Simulation summary

Ga5AlAs2Sb4 (space group Cm), neutral Ga-on-As antisite (next to 4 Ga), 36-atom cell, from the pure elements | SevenNet-l3i5 (machine-learned potential) | energy of formation: 0.94 eV
Y₆Si₂SbTe₃ (space group P1̄, no. 2), v_Si×, supercell size: 36 atoms, reference: pure elements | HSE06 (remark: doubtful: it includes the strain energy of another functional's geometry) | energy of formation: 2.70 eV
Ir₃In₇ (space group Im3̄m, no. 229), Inᵢ×, supercell of 40 atoms, under iridium-rich conditions | AM05 (remark: doubtful: it includes the strain energy of another functional's geometry) | energy of formation: 1.42 eV
Li₆CuB₄O₁₀ (space group P1, no. 1), v_Li× (site 2 of 6), supercell size: 42 atoms, reference: pure elements | PBEsol | energy of formation: 2.64 eV
BaCaZnIn (space group F4̄3m, no. 216), v_Zn×, supercell size: 32 atoms, reference: pure elements | optB88-vdW (remark: doubtful: it includes the strain energy of another functional's geometry) | energy of formation: 0.73 eV
Sr2Pt4Si3 (space group C2), neutral He interstitial, 36-atom cell, from the pure elements | PET-MAD-S 1.6 (machine-learned potential) (remark: doubtful: the cell, or its vacuum, may be too small for this result) | energy of formation: 1.44 eV
Ge6C (space group R3m), neutral Ge vacancy (site 4 of 12), 42-atom cell, C-rich | PBEsol | energy of formation: 1.74 eV
ordered In₀.₅Al₀.₅As₀.₅Sb₀.₅ (space group Cm, no. 8), v_In× (next to 3 As and 1 Sb), supercell size: 32 atoms, reference: pure elements | r2SCAN+SOC (remark: doubtful: it includes the strain energy of another functional's geometry) | energy of formation: 3.32 eV
L12 Fe3Ni (space group Pm-3m), neutral Fe-on-Ni antisite, 32-atom cell, Ni-rich | PBEsol (remark: doubtful) | energy of formation: -0.12 eV
ordered Cd₀.₈₇₅Zn₀.₁₂₅S₀.₆₂₅Se₀.₃₇₅ (space group P3m1, no. 156), Cdᵢ×, supercell size: 48 atoms, reference: pure elements | mBEEF (remark: doubtful: it includes the strain energy of another functional's geometry) | energy of formation: 2.41 eV
Ti₄CuGaN₂ (space group P6̄m2, no. 187), v_Ti× (site 1 of 2), supercell size: 32 atoms, reference: pure elements | rMS-RPBEl (remark: doubtful: it includes the strain energy of another functional's geometry) | energy of formation: 3.46 eV
Mg₅Rh₆Bi (space group C2/m, no. 12), v_Mg× (site 2 of 3), supercell size: 36 atoms, reference: pure elements | PBEsol | energy of formation: 3.82 eV
LaScZn₄ (space group F4̄3m, no. 216), Sc_La×, supercell size: 24 atoms, reference: pure elements | LDA (remark: doubtful: it includes the strain energy of another functional's geometry) | energy of formation: 0.26 eV
U3As4 (space group I-43d), neutral U vacancy, 28-atom cell, As-rich | r2SCAN (remark: doubtful: it includes the strain energy of another functional's geometry) | energy of formation: 1.44 eV
RhPtAl₂ (space group Cmmm, no. 65), Rh_Pt×, supercell size: 32 atoms, reference: pure elements | AM05 (remark: doubtful: it includes the strain energy of another functional's geometry) | energy of formation: -0.21 eV
LaIr₂Al₃ (space group Cmcm, no. 63), Al_Ir×, supercell size: 24 atoms, reference: pure elements | HSE06 (remark: doubtful: it includes the strain energy of another functional's geometry) | energy of formation: 1.63 eV
YRhPtSi₂ (space group I4̄m2, no. 119), Oᵢ×, supercell size: 25 atoms, reference: pure elements | SevenNet-l3i5 (machine-learned potential) | energy of formation: -1.91 eV
Mg₆Ag₂Ga (space group P3̄m1, no. 164), v_Mg× (next to 3 Ag, 1 Ga and 10 Mg), supercell size: 36 atoms, reference: pure elements | HSE06 (remark: doubtful: it includes the strain energy of another functional's geometry) | energy of formation: 0.30 eV
YPd₃Se₄ (space group Pm3̄n, no. 223), Hᵢ×, supercell size: 32 atoms, reference: pure elements | PBEsol | energy of formation: 1.29 eV
Ni₅GaBi (space group P4/mmm, no. 123), Ni_Ga×, supercell size: 28 atoms, reference: pure elements | r2SCAN+rVV10 | energy of formation: 1.76 eV
ordered AlAs₀.₅Sb₀.₅ (space group Pmm2, no. 25), Al_As× (site 2 of 2), supercell size: 48 atoms, reference: pure elements | HSE06 (remark: doubtful: it includes the strain energy of another functional's geometry) | energy of formation: 4.03 eV
HfTi₅Ga₆ (space group Immm, no. 71), v_Ga× (next to 4 Ga, 2 Hf and 6 Ti), supercell size: 36 atoms, reference: pure elements | BEEF-vdW (remark: doubtful: it includes the strain energy of another functional's geometry) | energy of formation: 2.16 eV
VRuCoGa (space group P4mm, no. 99), Va_Ru×, supercell size: 32 atoms, reference: pure elements | r2SCAN | energy of formation: 2.01 eV
La₂H₅ (space group I4₁/amd, no. 141), Oᵢ×, supercell of 28 atoms, under hydrogen-rich conditions | r2SCAN | energy of formation: -5.43 eV